Simulation summary

Formula  measured  Theory  Length of lattice vector a [Å]
skutterudite IrAs3  a = 8.467 Å (skutterudite, 298 K)  GGA-PBEsol  8.484